Calculated properties

Crystal & System & Theory & Remark & σ$_{peak}$ (O K-edge absorption, 1st of 3 peaks) [Mb] & O K-edge XAS intensity at the top of peak 2 of 3 (as a cross section) [Mb] & Absolute height of the 3rd of 3 oxygen K-edge absorption peaks [Mb] \\
\hline
amorphous InGaZnO$_4$ quenched at 270 K/ps & O atom (neighbours Ga at 1.82 Å (which has 4 O), In at 2.10 Å (5 O), In at 2.45 Å (6 O)), defect-free, quenched sample 4, rearranged to a lower form, 1 eV broadening, energy scale calibrated to ZnO's measured peak & LAK with a full core hole on r2SCAN geometries & not checked against measurements; a learned potential made the glass & 0.74 & 0.77 & 0.80 \\